{"compound": "alpha-AgGaO2", "space_group": "R-3m", "system": "Ru_Ga defect, 1 out of 7", "method": "r²SCAN", "remark": "doubtful: two programs disagree under PBEsol", "maximum local spin moment [μB]": 0.859}